Calculated properties

1. monoclinic Y2NiIr (space group P21/m): r2SCAN formation energy from the elements -0.7 eV atom⁻¹
2. rhombohedral V4Si (space group R-3): r2SCAN formation energy from the elements -0.4 eV atom⁻¹